r2SCAN molecular dynamics run on amorphous Si2N2O with 1.7 NH2, 3.4 OH and 3.4 NH per nm², recoil ejection of O from the surface, T = 0 K, cell area A = 1.18 nm², E_recoil = 17.06 eV, outward and ⊥ surface, O bound to 2 substrate Si atoms, height −2.79 Å relative to the topmost atom, single trajectory (remark: a learned potential made the glass) finished: rise of the O (at 3.79 fs) = 0.54 Å, rise of the O (at 7.83 fs) = 1.07 Å, rise of the O (at 11.72 fs) = 1.51 Å, rise of the O (at 17.81 fs) = 2.02 Å, rise of the O (at 25.45 fs) = 2.54 Å, rise of the O (at 33.88 fs) = 3.04 Å
RPBE//rev-vdW-DF2 run on the reaction NiCp(NO)* → Ni(cyclo[CCHCHCHCH])(NO)* + H* on Si-terminated NiSi2(111) precovered with 7.8 Cl per nm², 1.15 nm² cell (remark: the surface itself rearranges; the layer rearranges into a higher form than its reference, and a lower one may exist; it binds differently on the clean surface) finished: energy of the transition state less that on the clean surface, both relative to the gas = 2.63 eV
harmonic transition-state theory on optB88-vdW//rev-vdW-DF2 run on surface dissociation step RuH2* + * → RuH* + H* on Al/Ru-terminated RuAl(110) (remark: the same calculation in rev-vdW-DF2 missed its lab check on barriers) finished: log10 of the forward rate constant in s⁻¹ (200 °C) = 10.5, log10 of the forward rate constant in s⁻¹ (300 °C) = 10.9, log10 of the forward rate constant in s⁻¹ (400 °C) = 11.3, log10 of the backward rate constant in s⁻¹ (300 °C, per site at unit coverages) = 9.2
transition-state theory on rev-vdW-DF2//r2SCAN+rVV10 run on low-cristobalite SiO2(101) carrying 4.9 single (Q³) SiOH groups per 100 Å², reaction OH* + NH3 → NH2* + H2O (surface group's replacement), A_cell = 1.63 nm² (remark: not checked against measurements; a higher saddle may lie on the way) finished: log10 of the rate of crossing the barrier in s⁻¹ (from the gas at 1 Torr, per free site, 100 °C) = -12.0, log10 of the rate of crossing the barrier in s⁻¹ (from the gas at 1 Torr, per free site, 200 °C) = -9.1, log10 of the rate of crossing the barrier in s⁻¹ (from the gas at 1 Torr, per free site, 300 °C) = -7.3, log10 of the rate of crossing the barrier in s⁻¹ (from the gas at 1 Torr, per free site, 400 °C) = -6.0, log10 of the rate constant of crossing the barrier in s⁻¹ (from the adsorbed state, 100 °C) = -10.6, log10 of the rate constant of crossing the barrier in s⁻¹ (from the adsorbed state, 200 °C) = -6.1